Q: What does HSE give for a Hf atom (bonded to 6 O at 2.02 to 2.24 Å; 2.1 Å from the defect's centre; 4.0 Å into the monoclinic HfO2 from the interface) at an O vacancy (charge -1; spin moment 1 μB; 2.5 Å into the monoclinic HfO2 from the interface) in a stack of monoclinic HfO$_2$(001) slab supported on non-crystalline SiO$_2$ (remark: one small model of the interface)?
A: The IAO partial charge on Hf in the ground state is 1.20 e.

Q: What does HSE give for a Hf atom (bonded to 6 O at 1.93 to 2.57 Å; 4.6 Å from the defect's centre; 1.4 Å into the orthorhombic Hf0.5Zr0.5O2 from the interface) at an O vacancy with added H (charge +3; 1.4 Å into the amorphous SiO2 from the interface) in a stack of orthorhombic Hf0.5Zr0.5O2(100) on amorphous SiO2 (remark: one small model of the interface; the alloy is an ordered stand-in; includes a wider rearrangement of the stack; atoms move off their sites; the passivant doesn't stay bonded at the defect)?
A: The IAO partial charge on Hf in the ground state is 1.55 e.

Task: estimate the HSE result for a Hf atom (bonded to 6 O at 2.03 to 2.22 Å; bonded to the added O; 0.6 Å into the amorphous HfO2 from the interface) at interstitial O (charge -2; 1.1 Å into the amorphous InGaZnO4 from the interface) in a stack of amorphous HfO$_2$/amorphous InGaZnO$_4$ heterostructure (remark: one small model of the interface; includes a wider rearrangement of the stack; atoms move off their sites).
Answer: IAO partial charge on Hf in the ground state 1.54 e